With r2SCAN+rVV10 shifted to the HSE06 gap, we obtain for Cl8 Ge2 Na1 Sc1 [P-1] an index of refraction at 48° to the a-axis for a wavelength of 589 nm of 1.93, an index of refraction at 30° to the b-axis for a wavelength of 589 nm of 2.01 and an index of refraction at 42° to the a-axis for a wavelength of 589 nm of 2.05. Calculations on the potassium sodium magnesium oxide KNaMgO2 [C2/c] with r2SCAN shifted to the HSE06 gap yield a refractive index along the b axis at 589 nm of 1.65, an index of refraction at 53° to the a-axis for a wavelength of 589 nm of 1.65 and a refractive index at 589 nm at 17° to the c axis of 1.66. Calculations on Ba3PbTe4 [Pmmm] with r2SCAN shifted to the HSE06 gap + SOC yield a real part of the refractive index for E ∥ a at 589 nm of 3.51, a refractive index along the b axis at 589 nm of 4.05 and an index of refraction along c at a wavelength of 589 nm of 3.33. With r2SCAN+rVV10 shifted to the HSE06 gap, we obtain for the rubidium sodium cadmium chloride Rb2NaCdCl5 [Cmc21] a real part of the refractive index for E ∥ a at 589 nm of 1.68, a refractive index along the b axis at 589 nm of 1.69 and an index of refraction along c at a wavelength of 589 nm of 1.66. With r2SCAN shifted to the HSE06 gap, we obtain for Al5 As2 P1 Se3 [Pmm2] a real part of the refractive index for E ∥ a at 589 nm of 2.70, a refractive index along the b axis at 589 nm of 2.72 and an index of refraction along c at a wavelength of 589 nm of 2.72. With r2SCAN shifted to the HSE06 gap + SOC, we obtain for the bismuth niobium oxide BiNbO4 [I41/a] a refractive index at 589 nm (E ⊥ c) of 2.55 and an index of refraction along c at a wavelength of 589 nm of 2.41. With r2SCAN shifted to the HSE06 gap, we obtain for β-RbCuC2 a refractive index at 589 nm (E ⊥ c) of 1.69 and an index of refraction along c at a wavelength of 589 nm of 2.51. With r2SCAN shifted to the HSE06 gap, we obtain for Cl2 F4 Pd1 Rb2 [I4/mmm] a refractive index at 589 nm (E ⊥ c) of 1.74 and an index of refraction along c at a wavelength of 589 nm of 2.18. With r2SCAN+rVV10 shifted to the HSE06 gap, we obtain for Au1 B1 O3 [P21/c] a refractive index n at 589 nm for polarisation normal to (100) of 1.84, a refractive index along the b axis at 589 nm of 2.51 and an index of refraction along c at a wavelength of 589 nm of 2.54. Calculations on Cs2GaH3P4O14 [P21/c] with r2SCAN shifted to the HSE06 gap yield an index of refraction at 39° to the a-axis for a wavelength of 589 nm of 1.56, a refractive index along the b axis at 589 nm of 1.57 and a refractive index at 589 nm at 49° to the c axis of 1.58. With r2SCAN shifted to the HSE06 gap, we obtain for the barium strontium aluminum oxide BaSrAl4O8 [P-31m] a refractive index at 589 nm (E ⊥ c) of 1.70 and an index of refraction along c at a wavelength of 589 nm of 1.69. With r2SCAN shifted to the HSE06 gap, we obtain for Ba8 O14 Pt1 Si2 [C2/m] a refractive index along the b axis at 589 nm of 1.91, a refractive index at 589 nm at 14° to the c axis of 1.96 and an index of refraction at 35° to the a-axis for a wavelength of 589 nm of 1.99. With r2SCAN+rVV10 shifted to the HSE06 gap, we obtain for Ca1 Cl3 F1 Tl2 [Immm] a real part of the refractive index for E ∥ a at 589 nm of 1.95, a refractive index along the b axis at 589 nm of 1.96 and an index of refraction along c at a wavelength of 589 nm of 1.97. With r2SCAN shifted to the HSE06 gap, we obtain for the strontium copper nitride Sr5Cu2N4 [P4/ncc] a refractive index at 589 nm (E ⊥ c) of 2.29 and an index of refraction along c at a wavelength of 589 nm of 3.22. Calculations on the rubidium sodium cerium sulfide RbNaCeS3 [P21/m] with r2SCAN+rVV10 shifted to the HSE06 gap yield an index of refraction at 38° to the a-axis for a wavelength of 589 nm of 2.32, a refractive index along the b axis at 589 nm of 2.60 and a refractive index at 589 nm at 40° to the c axis of 2.65. With r2SCAN shifted to the HSE06 gap, we obtain for In1 O9 P3 [Cc] a refractive index along the b axis at 589 nm of 1.59, a refractive index at 589 nm at 56° to the c axis of 1.59 and an index of refraction at 18° to the a-axis for a wavelength of 589 nm of 1.60. Calculations on the zinc rhodium fluoride ZnRhF6 [R-3] with r2SCAN shifted to the HSE06 gap yield a refractive index at 589 nm (E ⊥ c) of 1.92 and an index of refraction along c at a wavelength of 589 nm of 2.15. Calculations on Ca1 Mn2 O14 P4 [P1] with r2SCAN+U shifted to the HSE06 gap yield a principal refractive index at 589 nm approximately along b* of 1.64, a refractive index at 589 nm at 29° to the c axis of 1.81 and an index of refraction at 43° to the a-axis for a wavelength of 589 nm of 1.95. With r2SCAN shifted to the HSE06 gap, we obtain for the potassium americium titanium oxide K2Am2Ti3O10 [Fmm2] a real part of the refractive index for E ∥ a at 589 nm of 2.26, a refractive index along the b axis at 589 nm of 2.29 and an index of refraction along c at a wavelength of 589 nm of 2.18. With r2SCAN shifted to the HSE06 gap + SOC, we obtain for Mo1 Se3 Te1 W1 [P3m1] a refractive index at 589 nm (E ⊥ c) of 4.67 and an index of refraction along c at a wavelength of 589 nm of 3.53. Calculations on Ag1 In3 P2 Te2 [P-4m2] with r2SCAN+rVV10 shifted to the HSE06 gap yield a refractive index at 589 nm (E ⊥ c) of 3.04 and an index of refraction along c at a wavelength of 589 nm of 3.50. With r2SCAN+rVV10 shifted to the HSE06 gap, we obtain for SrCaBr4 [P2/m] a refractive index n at 589 nm for polarisation normal to (100) of 1.76, a refractive index along the b axis at 589 nm of 1.79 and an index of refraction along c at a wavelength of 589 nm of 1.79. With r2SCAN shifted to the HSE06 gap, we obtain for As4 Be2 Ge1 Si1 [I-4] a refractive index at 589 nm (E ⊥ c) of 3.61 and an index of refraction along c at a wavelength of 589 nm of 3.58. Calculations on the sodium lithium cobalt fluoride Na4LiCoF8 [Cmmm] with r2SCAN+U shifted to the HSE06 gap yield a real part of the refractive index for E ∥ a at 589 nm of 1.40, a refractive index along the b axis at 589 nm of 1.38 and an index of refraction along c at a wavelength of 589 nm of 1.42.